Calculated properties

Crystal, System, Theory, Remark, Result
single Ti atom on unsupported pristine monolayer hexagonal BN at 4% equibiaxial tensile strain, -, RPBE on r²SCAN+rVV10 geometries, the same calculation in r2SCAN+rVV10 missed its lab check, "E_b at the lowest-energy site, relative to the free atom (positive = bound) 0.59 eV; energy at the penetration transition state, referenced to the free atom 2.63 eV"
hydrogenated amorphous silicon carbide (SiC:H) with 42% H (modelled as Si40C44H60), "reaction Si-CH3 + HF → Si-F + CH4 of one molecule with one Si-CH3 bond, mean over 3 typical bonds", r²SCAN+rVV10, this method missed its lab check on reaction energies; the glass is a bond-switching model, "reaction energy E_rxn (w.r.t. the isolated molecule and bare glass, by-product outgassed, negative if downhill) -1.70 eV"
H⁺ release from CH₃N₅ forming CH₂N₅⁻ in aqueous medium, "ligand, in any protonation state: 5-aminotetrazolate", DLPNO-CCSD(T)/CBS//B3LYP-D4 plus ωB97M-V/SMD solvation with no outer waters and a literature proton hydration energy, the same calculation in ωB97M-V/SMD missed its lab check; the method's mean absolute error on like measurements is 3.2 log units, negative base-10 logarithm of the acid dissociation constant at 25 °C 8.0
single gas-phase pair of neutral Ar and Tl atoms, "lowest electronic state found, relative to the separated-atom limit", scalar-relativistic CCSD(T), not checked against measurements, E_int at R = 0.45 Å 2819.4 eV; E_int at R = 0.5 Å 2057.3 eV; E_int at R = 0.6 Å 1173.7 eV; E_int at R = 0.7 Å 697.3 eV; E_int at R = 0.8 Å 422.9 eV; E_int at R = 0.9 Å 265.8 eV